binary-encounter-Bethe (BEB) theory on Hartree-Fock orbitals with an ωB97M-V threshold run on gaseous CoH2Cl, name: chlorodihydridocobalt (remark: not checked against measurements; its ionization threshold is unsure; Hartree-Fock's electronic state may differ from DFT's; a ground state's spin is unsure; a species has a lower, rearranged form) finished: total electron-impact ionization cross section at 70 eV = 8.05 Å², total electron-impact ionization cross section at 100 eV = 7.82 Å², total electron-impact ionization cross section at 200 eV = 6.36 Å², total electron-impact ionization cross section at 500 eV = 3.91 Å², total electron-impact ionization cross section at 1000 eV = 2.44 Å²
r2SCAN + T-matrix and Boltzmann transport run on zinc-blende GeSi, interstitial fluorine, ordered model, q = -1, without phonon-carrier scattering (remark: this method missed its lab check on dopants that give free carriers; the real, disordered material conducts heat much less well) finished: lattice thermal conductivity at 300 K (1e17 defects/cm³) = 128 W/(m K), lattice thermal conductivity at 300 K (1e18 defects/cm³) = 127 W/(m K), lattice thermal conductivity at 300 K (1e19 defects/cm³) = 121 W/(m K), lattice thermal conductivity at 300 K (1e20 defects/cm³) = 87.1 W/(m K), lattice thermal conductivity at 300 K (1e21 defects/cm³) = 38.4 W/(m K)
ωB97M-V/SMD//B3LYP-D4 run on second activated complex formed when an aqueous H₂F₃⁻ ion cleaves the silicon–oxygen bond of the SiO₂ model compound SiF₃-OSi(OH)₃, 3 further explicit waters, etchant at 1 mol/L, associative path; at this point: Si-F forms and H transfer finished: Si-O Wiberg bond order (bond to the leaving group) = 0.60, intrinsic atomic orbital charge on the central Si = 2.02 e, intrinsic atomic orbital charge on the leaving O = -1.01 e, Si-F Wiberg bond order (forming bond) = 0.10
B2GP-PLYP-D3(BJ)//ωB97X-D3(BJ) run on gas-phase dissociative ionization e⁻ + Mo(EtCp)(NO) → Mo(NO) + EtCp⁺ + 2 e⁻ (remark: not checked against measurements; a ground state's spin is unsure; spin-contaminated) finished: thermochemical threshold energy at 0 K = 11.66 eV
r²SCAN run on Ir (No. 225), Mn replacing Ir at the coherent twin interface with (111) twin plane finished: magnetic moment of Mn (on the site nearest the fault plane) = 3.47 μB, magnetic moment of Mn (far from the fault) = 3.41 μB
ωB97X-D3(BJ) run on the gas-phase ligand exchange Zn(CH3)2 + Si2H6 → ZnH(CH3) + CH3SiH2SiH3 finished: Zn-C distance (reacting bond in the first reactant) = 1.94 Å, Zn-C Mayer bond order (reacting bond in the first reactant) = 1.01, Hirshfeld charge on the Zn in the first reactant = 0.48 e, Si-H distance (reacting bond in the second reactant) = 1.49 Å, Si-H Mayer bond order (reacting bond in the second reactant) = 0.95, Hirshfeld charge on the Si at the reaction site in the second reactant = 0.2 e
r2SCAN ΔSCF on r2SCAN+rVV10 geometries run on a-Al₂O₃ with F coverage of 7.2 nm⁻², C atom (bonded to H and 2 C; one of 5 alike) of intact adsorbed aniline, adsorption density 0.90 nm⁻² (remark: its lab check passed, but had no case like this; one small patch, and a learned potential made the glass; the surface is metastable, as it has a lower form; a bond of the surface opens) finished: core-level C 1s binding energy (from the vacuum level of the adsorbate-free surface, calibrated to one measured line) = 290.89 eV
r2SCAN+rVV10 on r2SCAN geometries run on Al (Fm-3m), cleavage through a sheet of Rh on Al sites in the (111) plane, 3.63 Rh per nm² or 1 per 4 primitive cells of the plane, neutral cell, cut between atomic planes 2.30 Å apart (remark: the same calculation in r2SCAN missed its lab check) finished: change in the relaxed work of separation per Rh atom (its segregation energy from the crystal to the new surface, negative if it embrittles) = 0.14 eV, relative change in the relaxed work of separation (from the pure crystal's) = 3.6 %
r²SCAN run on amorphous 4:2:3 indium-gallium-zinc oxide, In atom (with a share of the trapped electrons; neighbours O at 2.10, 2.25 and 2.25 Å; nearest metal Zn at 2.67 Å; 2.65 Å from the defect) at interstitial H (charge -1; as a hydroxyl; nearest metals Zn at 2.5 Å, In at 2.5 Å, In at 2.5 Å, In at 2.7 Å and Zn at 2.9 Å) (remark: not checked against measurements; a learned potential made the glass; it may ionize in a larger cell; metals trap two of the electrons, and in HSE06 such forms are almost never as stable as charge +1; without the cell's charged background, about 0.2 eV higher per unit of positive charge; with the core hole its sign may differ) finished: initial-state In 1s binding-energy shift (relative to its element's mean in the defect-free film) = 0.27 eV, initial-state In 1s binding-energy shift (relative to the same atom without the defect) = 0.08 eV
r2SCAN+rVV10 run on MeSO3H adsorbed on amorphous SiO2 with 4.1 Si-CH3 per nm², molecular adsorption, coverage 0.69 nm⁻² (remark: one small patch, and a learned potential made the glass) finished: net Bader charge on the adsorbate = -0.04 e, vacuum level shift on adsorption = 0.48 eV
optB88-vdW//rev-vdW-DF2 run on decomposition of surface-bound CH₃CH₂CH to surface-bound CH₃CH₂C and hydrogen adatom on Mo(321) (remark: the same calculation in rev-vdW-DF2 missed its lab check) finished: activation barrier from the adsorbed reactant = 0.34 eV
r2SCAN+rVV10 run on SiF₄(ads) on surface-fluorinated wurtzite-structure ZnO(101̄0) with 11.9 F per 100 Å², molecular adsorption, coverage 0.75 nm⁻² (remark: distant slab atoms move, so it may depend on the cell's size; the surface is metastable, as it has a lower form; a bond of the surface opens) finished: deformation energy of the surface = 2.43 eV, deformation energy of the adsorbate = 3.48 eV, interaction energy of the deformed adsorbate and surface = -6.68 eV, nonlocal dispersion term of the adsorption energy = -0.43 eV, zero-point energy change on adsorption = 0.02 eV, highest harmonic wavenumber of the adsorbate = 992 cm-1
transition-state theory on rev-vdW-DF2//r2SCAN+rVV10 run on amorphous WO₃ with an OH density of 4.1 nm⁻², as a model of native W oxide, reaction Mo(NtBu)2(NMe2)2 → Mo(NtBu)2(NMe2)* + NMe2* (Mo(NtBu)2(NMe2)2 = bis(tert-butylimido)bis(dimethylamido)molybdenum), A = 1.46 nm², P = 10 Pa (remark: this method missed its lab check on sticking probabilities; a lower path may exist; one patch of a glass that a learned potential made; the product can fall back, so it assumes a further step that takes 1 s; with estimated vibrations) finished: log10 of the net rate per site in s⁻¹, ignoring competing reactions (150 °C) = -5.0, log10 of the net rate per site in s⁻¹, ignoring competing reactions (250 °C) = -7.5, log10 of the net rate per site in s⁻¹, ignoring competing reactions (350 °C) = -9.2, log10 of the net rate per site in s⁻¹, ignoring competing reactions (450 °C) = -10.3
HSE run on an O vacancy near the interface of amorphous Al2O3 on amorphous InGaZnO4, 0.7 Å into the amorphous InGaZnO4 from interface 2, at a site bonded to 1 Al + 1 Ga + 1 In (remark: one site in one model; a metastable level; the glass itself may hold the carrier; this method missed its lab check; includes rebonding) finished: vertical level above valence band of amorphous InGaZnO4 (charge +1 to 0) = 3.08 eV, relaxation energy after the vertical transition (charge +1 to 0) = 1.23 eV, vertical level above valence band of amorphous InGaZnO4 (charge 0 to +1) = 0.48 eV, relaxation energy after the vertical transition (charge 0 to +1) = 1.36 eV, mass-weighted displacement ΔQ between the charge states (+1/0) = 6.0 amu^½ Å
harmonic transition-state theory on RPBE//rev-vdW-DF2 run on COH* → OH* + C* on Ru(0001) finished: log10 of the forward rate constant in s⁻¹ (200 °C) = -0.5, log10 of the forward rate constant in s⁻¹ (300 °C) = 1.7, log10 of the forward rate constant in s⁻¹ (400 °C) = 3.3, log10 of the backward rate constant in s⁻¹ (300 °C, per site at unit coverages) = 2.1
transition-state theory on optB88-vdW//r2SCAN+rVV10 run on clean (110) surface of NiAl, reaction MoO2Cl2 → MoO2Cl* + Cl*, A = 0.92 nm², P = 10 Pa (remark: r2SCAN+rVV10 missed its lab check on sticking probabilities; a higher saddle may lie on the way; a structure isn't fully relaxed) finished: Arrhenius activation energy of the reaction from the adsorbed state (250 °C) = 0.21 eV, log10 of the rate constant of the reaction from the adsorbed state in s⁻¹ (250 °C) = 11.0, log10 of the forward rate per site in s⁻¹, ignoring the reverse reaction (250 °C) = 4.2
ωB97M-V/SMD//B3LYP-D4 with no outer waters run on [Zn(CH₂N₅)(H₂O)₅]+ in aqueous media, octahedral, singlet, ligand bound by 1 ring N; ligand, in any protonation state: 5-aminotetrazolate finished: Wiberg bond order from Zn to the ligand's ring N = 0.18, lowest Wiberg bond order from Zn to water = 0.09, highest Wiberg bond order from Zn to water = 0.12
r²SCAN run on intermetallic ZrAl (No. 63), substitutional Zr on the Al sublattice paired with a single Al vacancy (remark: not checked against measurements; uses lower magnetic states in which it wasn't relaxed) finished: migration volume (along c) = 3.2 Å³, Vineyard attempt frequency (along c) = 1.7 THz, magnitude of the saddle's imaginary frequency (along c) = 1.2 THz
transition-state theory on ωB97M(2)//PBE0-D3(BJ) run on the gas-phase reaction Si(NHMe)4 → SiH(NHMe)3 + HN=CH2 (remark: not checked against measurements) finished: log10 of the high-pressure rate constant in s⁻¹ (200 °C) = -24.1, log10 of the high-pressure rate constant in s⁻¹ (300 °C) = -17.6, log10 of the high-pressure rate constant in s⁻¹ (400 °C) = -13.0
PBE0-D3(BJ)//ωB97X-D3(BJ) run on gaseous IrS2⁻, singlet, anion of: iridium disulfide finished: electronic energy of the triplet relative to the singlet = 0.47 eV
r2SCAN + dilute-defect thermodynamics run on intermetallic Al₅Mo (No. 167), off-stoichiometric, +0.2 at.% Al (remark: this method missed its lab check on diffusion in compounds) finished: effective activation energy at 300 °C of diffusion by the Al vacancy, formation plus migration (along c) = 1.84 eV, effective activation energy at 300 °C of diffusion by the Mo antisite-vacancy pair, formation plus migration (along c) = 6.56 eV
harmonic transition-state theory on RPBE//rev-vdW-DF2 run on surface reaction MoON(ads) → MoN(ads) + O(ads) on the Mo/N-terminated (001) plane of β-Mo₂N finished: log10 of the forward rate constant in s⁻¹ (200 °C) = -0.7, log10 of the forward rate constant in s⁻¹ (300 °C) = 1.7, log10 of the forward rate constant in s⁻¹ (400 °C) = 3.4, log10 of the backward rate constant in s⁻¹ (300 °C, per site at unit coverages) = 9.7
r²SCAN run on amorphous InGaZnO₄ quenched at 270 K/ps, O atom (bonded to 1 In, 1 Ga and 1 Zn at 1.84 to 2.13 Å) (the lower in coupling of 2 such), melt-quench model no. 5, without defects (remark: such values missed their lab check; a learned potential made the glass) finished: quadrupole coupling C_Q of ¹⁷O = 4.98 MHz, field-gradient asymmetry η = 0.22
r2SCAN+rVV10 run on brookite TiO₂:Ga (2 Ga_Ti + 1 V_O per 16 f.u.), energetically preferred among sampled configurations, mechanically free, P1 structure (remark: not checked against measurements; the brookite cell's phonons weren't tested) finished: mean bond length of Ga = 1.918 Å, effective coordination number of Ga = 4.9, mean bond length of Ti = 1.938 Å, effective coordination number of Ti = 5.7